DFT results

4H-SiC with SiO₂ films on its polar faces, Si atom (bonded to 4 O at 1.61 to 1.62 Å; 4.2 Å from the defect's centre; 5.1 Å into the amorphous SiO2 from the interface at the C face (000-1) of 4H-SiC) at interstitial H (charge +1; 3.8 Å into the amorphous SiO2 from the interface at the Si face (0001) of 4H-SiC) in a stack
functional: PBEsol ΔSCF on HSE06 geometries
remark: atoms' shifts narrowly missed their lab check; one small model of the interface; a bond of the stack has broken; the frozen core made Si's shifts 12% too large in test molecules
Si 2p core-level shift (CLS) referenced to the same atom in the defect-free cell: 0.43 eV
Si 2p ΔBE, initial-state part (with defect minus without, same atom): 0.46 eV
final-state component of the Si 2p CLS vs. the same atom in the defect-free cell: -0.03 eV

electron-impact ion-pair formation from gas-phase FeOCl₂ giving FeOCl⁺ and Cl⁻
functional: r2SCAN-D4//ωB97X-D3(BJ)
remark: not checked against measurements
0 K thermochemical threshold energy: 9.25 eV

MoC in P-6m2, Al migration by the interstitial mechanism
functional: optB86b-vdW on r2SCAN geometries
remark: not checked against measurements
activation energy for migration within the (001) plane: 1.83 eV
upper bound on the barrier to 3D long-range migration, Em: 4.68 eV
dissolution energy of Al at the rate-limiting saddle point (reference: bulk aluminum): 7.37 eV

clean Mo(110) surface, surface Mo atom (bonded to 10 Mo, and to O of the adsorbate; 0.1 Å above the adsorbate-free surface's top heavy atom; one of 3 alike) beside reacted CO2 (split into O (on Mo) and CO (on Mo)), adsorbed at an areal density of 0.89/nm²
functional: RPBE ΔSCF on r2SCAN+rVV10 geometries
remark: other products may be lower
Mo 3d5/2 core-level binding energy (CLBE, Fermi-level reference, aligned to one measured peak): 227.98 eV
ΔBE(Mo 3d5/2) vs. the substrate peak: 0.08 eV

gaseous GeBr2I2, name: dibromodiiodogermane
functional: B2GP-PLYP-D3(BJ)//ωB97X-D3(BJ)
remark: not checked against measurements; probably a little low, as the bonds to iodine come out too short
vertical electron affinity EA_v: 1.52 eV
vertical electron detachment energy of the anion: 3.15 eV

Si, substitutional platinum (Pt_Si), charge -1, spin 1/2, about C1 symmetry, nucleus: Si with 4 Si at 2.35 to 2.36 Å, 5.97 Å from the atom with the most spin, mean of 2 alike
functional: PBEsol on HSE06 geometries
remark: not the lowest state that a search found; the ground state is unsure; the isotropic part lacks core polarization
isotropic HFCC of ²⁹Si: -38.6 MHz
anisotropic part b of the silicon-29 hyperfine interaction (where A∥ = a + 2b): -3.01 MHz

gaseous dichlorobis(cyclopentadienyl)zirconium (ZrCp2Cl2), C atom (bonded to H, 2 C and Zr; one of 10 alike), isolated, in vacuum
functional: r2SCAN on r2SCAN+rVV10 geometries
ground-state partial charge on C from Bader analysis: -0.07 e
Q_Bader of C (final state, incl. core-hole charge): -1.25 e
range of initial-state C 1s core-level shifts among like atoms (max − min): 0.25 eV

hexagonal ZnO (P63mc) with Mo substituting for 6.25% of the Zn atoms (2.6×10²¹ cm⁻³), neutral dopants on a regular lattice, r2SCAN cell of the dopant-free crystal, SOC off
functional: HSE06 on r2SCAN geometries
remark: not checked against measurements; its carriers are neither clearly free nor bound
mean energy of the lowest majority-spin Mo d level in the conduction band (above the valence band edge): 3.73 eV
bottom of the lowest majority-spin Mo d level in the conduction band (above the valence band edge): 3.55 eV
top of the lowest majority-spin Mo d level in the conduction band (above the valence band edge): 4.12 eV
lowest majority-spin Mo d-level occupancy in the CB: 97 %
share on Mo of the lowest majority-spin Mo d level in the conduction band: 64 %